Computed values

SiF3I* → SiF3* + I* on the Si-terminated Mo3Si(110) surface; r2SCAN+rVV10//rev-vdW-DF2 (remark: not checked against measurements); reaction energy (each species adsorbed separately) -1.02 eV
gas-phase reaction H2O + Si(OCH3)(OSiH3)3 → Si(OH)(OSiH3)3 + CH3OH, second reactant: a molecular model of a methoxy group; surface modeled: silica; ωB97X-D3(BJ); H-O distance (new bond in the first product) 0.96 Å; H-O Mayer bond order (new bond in the first product) 0.93; C-O distance (new bond in the second product) 1.42 Å; C-O Mayer bond order (new bond in the second product) 0.97; Hirshfeld charge on the C in the second product -0.04 e
interstitial H near the interface of nitrided SiO2 on 4H-SiC(11-20), 5.5 Å into the amorphous SiO2 from interface 1, bonded to 1 O at charge +1, bonded to 1 Si at charge -1; TASK (remark: one site in one model; its depth differs with its charge; the same calculation in HSE06 missed its lab check); transition level above valence band of 4H-SiC (+1/-1) 1.46 eV
a-InGaZnO (In:Ga:Zn = 1:1:4), O atom (bonded to 1 Ga and 3 Zn; 3.97 Å from the defect) at interstitial H (charge -1; as H on metal; nearest metals In at 1.8 Å, Ga at 2.4 Å, Zn at 2.6 Å, Zn at 2.7 Å and Ga at 3.3 Å); r²SCAN (remark: such values missed their lab check; a learned potential made the glass; usually not the lowest form at this charge); quadrupole coupling C_Q of ¹⁷O -2.41 MHz; field-gradient asymmetry η 0.76